Computed values

## BiS3Sc4 (space group No. 47)
DFT-HSE06 results
near-Fermi-level density of states (DOS, window half-width ≈ 0.4 eV): 0.387 states/eV per atom

## Al6Sr5 (space group No. 187), Hf incorporated on the Sr sublattice (14-fold site), 1 in every 20 substituted
DFT-HSE06 results
near-Fermi-level density of states (DOS, window half-width ≈ 0.4 eV): 0.448 states/eV per atom

## LaSn6Ta6 (space group No. 191)
r2SCAN+SOC results
near-Fermi-level density of states (DOS, window half-width ≈ 0.4 eV): 0.336 states/eV per atom

## Ag5Cu3 (space group No. 25)
DFT (LDA) results
near-Fermi-level density of states (DOS, window half-width ≈ 0.4 eV): 0.273 states/eV per atom

## CoNiSi (space group Pnma), Mo substituting for Co, 25% Mo
DFT (LDA) results
near-Fermi-level density of states (DOS, window half-width ≈ 0.4 eV): 0.964 states/eV per atom
spin polarisation of the electronic states near the Fermi level: -13.95 %
total magnetic moment per cell: 1.418 Bohr magnetons
highest spin moment of any atom: 0.547 Bohr magnetons

## CN3V2W2 (space group No. 42), neutral N vacancy (next to 4 V and 2 W), 24-atom simulation cell
DFT-HSE06 results
near-Fermi-level density of states (DOS, window half-width ≈ 0.4 eV): 0.126 states/eV per atom
spin polarisation of the electronic states near the Fermi level: 35.06 %
total magnetic moment per cell: 3.458 Bohr magnetons
highest spin moment of any atom: 0.851 Bohr magnetons

## B4UW (space group No. 65), Hf incorporated on the U sublattice, 1 in every 4 substituted
HSE12 results
near-Fermi-level density of states (DOS, window half-width ≈ 0.4 eV): 0.225 states/eV per atom
spin polarisation of the electronic states near the Fermi level: -6.60 %
highest spin moment of any atom: 1.629 Bohr magnetons

## BiLa6Sn (space group No. 123)
BEEF-vdW results
near-Fermi-level density of states (DOS, window half-width ≈ 0.4 eV): 1.337 states/eV per atom

## Cr4HfTi (space group No. 216)
DFT-PBEsol results
near-Fermi-level density of states (DOS, window half-width ≈ 0.4 eV): 0.693 states/eV per atom

## MoNi5 (space group P-62m)
DFT-r2SCAN results
near-Fermi-level density of states (DOS, window half-width ≈ 0.4 eV): 1.095 states/eV per atom

## 1T-PtSe2 (space group No. 164), Mg incorporated on the Pt sublattice, dopant: Mg, 5.56%
HSE06+D3(BJ) results
remark: doubtful: the average over energy may be far from the value at the Fermi level itself, and can even change the other way
near-Fermi-level density of states (DOS, window half-width ≈ 0.4 eV): 0.111 states/eV per atom

## CoNi4Pd4 (space group No. 139)
DFT-PBEsol results
near-Fermi-level density of states (DOS, window half-width ≈ 0.4 eV): 1.355 states/eV per atom
spin polarisation of the electronic states near the Fermi level: -66.83 %
highest spin moment of any atom: 2.050 Bohr magnetons

## BaLa5Sb6 (space group C2/m)
DFT-r2SCAN results
near-Fermi-level density of states (DOS, window half-width ≈ 0.4 eV): 0.519 states/eV per atom

## AlSb3Zr5 (space group No. 193), neutral Sb on the Al site, 36-atom simulation cell
r2SCAN+SOC results
near-Fermi-level density of states (DOS, window half-width ≈ 0.4 eV): 0.439 states/eV per atom

## Ca2Ga4InZn3 (space group No. 21), Hf incorporated on the Ca sublattice, 1 in every 6 substituted
BLYP results
near-Fermi-level density of states (DOS, window half-width ≈ 0.4 eV): 0.279 states/eV per atom

## P7Ru12Sc2 (space group No. 174), Se incorporated on the P sublattice (7-fold site), 1 in every 14 substituted
DFT-PBEsol results
near-Fermi-level density of states (DOS, window half-width ≈ 0.4 eV): 0.491 states/eV per atom